PET-OMat-S (machine-learned potential) run on Mg3IrCu intermetallic (Cmcm) finished: enthalpy of formation = -0.22 eV atom⁻¹
HISS run on Ta2BSe2 (R-3m), free-standing 2D crystal, 1 layer finished: calculated band gap = 0.00 eV
r²SCAN run on Y3RhAl3Sn2 intermetallic (P-62m), (10-10)-oriented surface, 18.6 Å film finished: surface energy per unit area = 1.05 J/m2
r2SCAN50 run on 3R-CuInO2, As_In center, 1 in 7 finished: calculated maximum gap around the Fermi energy = 5.164 eV, calculated energy gap between occupied and unoccupied states = 5.164 eV
PBEsol run on zirconium ruthenium silicide (ZrRuSi) (Cc), V_Si (q = 0) center (next to 3 Ru and 6 Zr), 36-atom cell finished: density of states within about 0.4 eV of the Fermi energy = 0.513 states/eV per atom
HSE06 run on Ag4Al3 intermetallic (R3) finished: enthalpy of formation = -0.02 eV atom⁻¹
r2SCAN+rVV10 run on In3AlPSb3 (Pmm2), P_i (q = 0) center, 32-atom cell, from the pure elements (remark: doubtful: it includes the strain energy of another functional's geometry) finished: E_form = 1.69 eV
PBEsol run on HfGeN2O (Cc), (010)-oriented surface, 12.3 Å film finished: surface energy per unit area = 1.46 J/m2
HSE06 run on cadmium oxide (CdO) (I4/m), (101)-oriented surface, 10.4 Å film finished: average nearest-neighbor distance = 2.080 Å, film thickness (nucleus to nucleus) = 8.738 Å, smallest interatomic separation = 2.020 Å
WC run on Pt2B (P63/mmc), Hf substituting for Pt, 25% Hf finished: density of states within about 0.4 eV of the Fermi energy = 0.612 states/eV per atom
PBEsol run on SrPt2ZnGe (I-4m2), (100) surface, 6.5 Å film finished: E_vac − E_F = 3.94 eV
HSE12 run on Cu4SnSiS6 (Cm) finished: m_e* = 0.27 m₀
SevenNet-l3i5 (machine-learned potential) run on Fe5Ir intermetallic (Cmmm) finished: average volume per atom = 12.0 A^3/atom
rev-vdW-DF2 run on CoRe2O8 (P-3m1) finished: enthalpy of formation = -1.50 eV atom⁻¹
sX-LDA run on magnesium titanium oxide (MgTiO3) (P-1), (010)-oriented surface, 9.7 Å film (remark: doubtful: it includes the strain energy of another functional's geometry) finished: surface energy per unit area = 1.34 J/m2
LDA run on indium aluminum nitride (InAl2N3) (Imm2), V_N (q = 0) center (next to 2 Al), 54-atom cell (remark: doubtful: the moment doesn't fit the electron count, so bands are partly filled on this k-mesh) finished: total magnetic moment per cell = 0.779 μ_B, maximum spin magnetic moment on a single atom = 0.039 μ_B
HSE12s run on Ni3Al intermetallic (Pmmn), (100)-oriented surface, 6.1 Å film finished: calculated band gap = 0.00 eV; vs measured: bulk Ni3Al (phase not stated): band gap 0 eV (metallic, no gap)
MACE-MPA-0 (machine-learned potential) run on Nb3W13 intermetallic (Amm2) finished: average volume per atom = 16.4 A^3/atom
optB88-vdW run on tantalum niobium nitride (TaNbN) (Cm), S_N center (site 2 of 2), 11.1% S finished: density of states within about 0.4 eV of the Fermi energy = 0.501 states/eV per atom
PET-OMat-S (machine-learned potential) run on Co3Ni8 intermetallic (C2/m), (100)-oriented surface, 7.5 Å film finished: surface energy per unit area = 2.56 J/m2
HSE06 run on magnesium silver aluminum sulfide (Mg2AgAlS4) (I-42m), Cu_Mg center, 1 in 10 finished: calculated maximum gap around the Fermi energy = 2.330 eV, calculated energy gap between occupied and unoccupied states = 1.135 eV, total magnetic moment per cell = 1 μ_B, maximum spin magnetic moment on a single atom = 0.540 μ_B
PET-OMat-S (machine-learned potential) run on Ag3PS4 (Pmn21) finished: enthalpy of formation = -0.20 eV atom⁻¹
PBEsol run on Ca2YAl9 intermetallic (R-3m) (remark: doubtful) finished: density of states within about 0.4 eV of the Fermi energy = 0.407 states/eV per atom
r2SCAN+SOC run on ZrAuIn intermetallic (F-43m), (110)-oriented surface, 20.4 Å film (remark: doubtful: it includes the strain energy of another functional's geometry) finished: surface energy per unit area = 1.80 J/m2